Calculated properties

compound & symmetry & functional & result \\
\hline
BaLaNiSe$_3$ & Cmcm, #63 & r2SCAN+rVV10 & energy separation to the next valence band of the same spin 0.01 eV \\
Ag$_2$S$_3$Si & Cmc2$_1$, #36 & r2SCAN & r²SCAN bandgap excluding SOC 1.70 eV \\
Co$_3$CuS$_8$ & R$\bar{3}$, #148 & HSE06 & calculated VBM–CBM gap 0.00 eV \\
BaAg2Te2 & P-1 & r2SCAN+rVV10 & Pugh ratio (K/G) 2.68; longitudinal elastic wave velocity (v$_l$) 2.99 km s⁻¹; v$_t$ 1.49 km s⁻¹; average elastic wave velocity v$_m$ 1.67 km s⁻¹; Θ$_D$ 159 K; theoretical minimum κ$_L$ 0.34 W m-1 K-1 \\
NaPb2MnF11 & C2/m & r2SCAN+U & conduction-band density-of-states effective mass 0.67 mₑ; electron effective density of states (Nc) at 300 K 1.4e+19 per cm³; energy difference from the first conduction band to the next with the same spin 0.91 eV; effective hole mass 4.4 mₑ; m$_h$* (DOS) 9.2 mₑ; effective density of states in the valence band at 300 K 7e+20 per cm³ \\
Ag$_3$PSe$_4$ & P$\bar{4}$3n, #218 & r2SCAN & density 5.82 g/cc \\
F$_6$HgSn & R$\bar{3}$, #148 & r2SCAN & m$_h$ (∥ ab) 4.8 mₑ; hole effective mass along c 2.3 mₑ \\
CaFeO$_{12}$P$_3$Ti & R3c, #161 & HSE06 & calculated VBM–CBM gap 4.02 eV \\
Ba2ZnO3 & C2/c & r2SCAN & electron effective mass at 7° from the normal to the bc plane 0.38 mₑ; effective mass of electrons along the crystallographic b axis 0.44 mₑ; m$_e$* at 7° from c 0.46 mₑ \\
Al$_6$MnSi$_2$ & P$\bar{6}$2m, #189 & r2SCAN & magnetization M 0.00 Bohr magnetons per atom \\
CsKSSiTe$_2$ & P$\bar{1}$, #2 & r2SCAN+rVV10 & VBM-referenced center of mass of the occupied Te 5s partial DOS -9.85 eV; Te 5p orbital occupancy per atom 4.8; VBM-referenced center of mass of the occupied Te 5p partial DOS -1.06 eV; S 3p orbital occupancy per atom 4.7; VBM-referenced center of mass of the occupied S 3p partial DOS -3.30 eV \\
Rb2LaAcSe4 & P2/m & r2SCAN+rVV10 shifted to the HSE06 gap & optical absorption edge at 1 μm⁻¹ (direct transitions only) 3.35 eV; calculated E$_{onset}$ − E$_g$ 0.24 eV; optical absorption edge at 10 μm⁻¹ (direct transitions only) 3.51 eV; direct-transition absorption coefficient α(589 nm) 0.00 per μm; theoretical maximum power conversion efficiency of a 0.5 μm thick solar cell from direct absorption 1.9 % \\